[r2SCAN+rVV10] SnNpRbTe₃ (P2₁/m, #11): μ_0M_s = 0.20 T